First-principles data

| Compound | System | Functional | Remark | Result |
|---|---|---|---|---|
| amorphous Ga-Zn oxide (Ga:Zn = 2:1) | Ga atom (bonded to 4 O; 3.17 Å from the defect) at an O vacancy holding one H (charge -1; as H on metal; the missing O was bonded to 2 Ga and 1 Zn; nearest metals Zn at 1.8 Å, Ga at 1.8 Å, Ga at 2.4 Å, Ga at 3.0 Å and Ga at 3.2 Å) | r²SCAN | such values missed their lab check; a learned potential made the glass; it may ionize in a larger cell; metals trap two of the electrons | ⁷¹Ga quadrupolar coupling constant C_Q 15.2 MHz; quadrupolar asymmetry parameter ηQ 0.73 |
| amorphous indium-gallium oxide (1:5 In:Ga) | Ga atom (bonded to 4 O; 3.68 Å from the defect) at an O vacancy holding one H (charge -1; as H on metal; the missing O was bonded to 1 In and 2 Ga; nearest metals Ga at 1.6 Å, Ga at 2.0 Å, In at 2.2 Å, Ga at 3.3 Å and Ga at 3.3 Å) | HSE06 on r²SCAN geometries | such values missed their lab check; a learned potential made the glass; metals trap two of the electrons, and in HSE06 such forms are almost never as stable as charge +1 | ⁷¹Ga quadrupolar coupling constant C_Q 22.9 MHz |
| amorphous gallium-zinc oxide (5:1 Ga:Zn) | Ga atom (bonded to 5 O; 3.38 Å from the defect) at an O vacancy with one H 2.9 Å away (charge -1; as H on metal; the missing O was bonded to 3 Ga; the metals nearest to the vacant site are Ga at 1.6 Å, Ga at 1.6 Å, Ga at 2.1 Å, Ga at 3.4 Å and Ga at 3.4 Å) | r²SCAN | such values missed their lab check; a learned potential made the glass; metals trap two of the electrons | ⁷¹Ga quadrupolar coupling constant C_Q 3.4 MHz; quadrupolar asymmetry parameter ηQ 0.55 |
| In-Ga-Zn oxide (amorphous, 1:4:1 metal atomic ratio) | Ga atom (bonded to 4 O at 1.82 to 1.88 Å) (the higher in coupling of 2 such), pristine structure from quench run 7 | LAK on r²SCAN geometries | such values missed their lab check; a learned potential made the glass | ⁷¹Ga quadrupolar coupling constant C_Q 17.5 MHz |